We ran LDA on a neutral Sn-on-Pb antisite (site 4 of 4) in Pb4SnZnTe6 in P1 (36-atom cell) and found that its computed HOMO-LUMO gap is 0.172 eV.

When an Au-on-In substitution (AuIn) in monoclinic Ge2In2O7 (substituted fraction x = 1/6) is calculated with r2SCAN, the computed HOMO-LUMO gap is 0.892 eV.

We ran HSE06 on a P-on-N substitution (PN) in Br3FeH4N in P63, no. 173 (substituted fraction x = 1/4) and found that its computed HOMO-LUMO gap is 2.753 eV, its total spin moment m_s of the cell is 16 μB and its highest spin magnetic moment among all atomic sites is 3.611 μB.

We ran optB86b-vdW on AgCuIn2Se2Te2 in C2, no. 5 (remark: doubtful: the k-points may have missed a band edge, or a crossing of bands) and found that its computed HOMO-LUMO gap is 0.028 eV.

When a neutral Cl vacancy in Rb2OsF2Cl4 in C2/m (36-atom cell) is calculated with TPSSh, the computed HOMO-LUMO gap is 0.784 eV, the total spin moment m_s of the cell is 9 μB and the highest spin magnetic moment among all atomic sites is 2.286 μB.

We ran PBEsol on a Ru-on-Sn substitution (RuSn) in L12 Pd3Sn in Pm-3m, no. 221 (substituted fraction x = 1/8) (remark: doubtful: the moment doesn't fit the electron count, so bands are partly filled on this k-mesh) and found that its computed HOMO-LUMO gap is 0.000 eV.

When a Tl-on-Hg substitution (TlHg) (site 1 of 3) in CdHg6SeTe6 in Imm2, no. 44 (substituted fraction x = 1/12) is calculated with r2SCAN, the computed HOMO-LUMO gap is 0.000 eV.

When a neutral vacancy on the C sublattice (VC) (site 4 of 6) in C3PbSi2 in P3m1, no. 156 (36 atoms/cell) is calculated with r2SCAN, the computed HOMO-LUMO gap is 0.000 eV.